First-principles data

- YMg5Al9C10 in No. 1: DFT-HSE06 computed least direct gap 2.31 eV, computed band gap with spin-orbit coupling 2.27 eV, energy above competing phases 49 meV/atom
- GeOS in No. 24: DFT-HSE06 computed least direct gap 4.21 eV